Calculations on interstitial H near the SiO2/Si(111) interface (5.2 Å into the amorphous SiO2 from interface 1, bonded to 1 H at charge +1, bonded to 1 H at charge -1) with HISS (remark: one site in one model; shallow levels aren't counted; its rebonding leaves an atom further out short of a bond; the defect moves or rebonds away from this site) yield a stable charge state at the Si VBM of 1 e and a most stable charge state for a Fermi level at the Si conduction-band edge of -1 e.
Calculations on an O vacancy near the interface in HfO2/SiO2/Si(001) (0.1 Å into the amorphous SiO2 from interface 3, the second interface of SiO2 with HfO2, at a site bonded to 3 Hf) with HISS (remark: one site in one model; shallow levels aren't counted) yield a stable charge state at the Si VBM of 1 e and a most stable charge state for a Fermi level at the Si conduction-band edge of 0.00 e.
Calculations on a near-interfacial V_Si center in a Si3N4-on-Si(111) stack (4.6 Å into the Si from interface 1, at a site bonded to 4 Si) with DFT-r2SCAN (remark: one site in one model; shallow levels aren't counted; a nearby site is lower; a lower state of another sort isn't counted) yield a stable charge state at the Si VBM of 0.00 e and a most stable charge state for a Fermi level at the Si conduction-band edge of -1 e.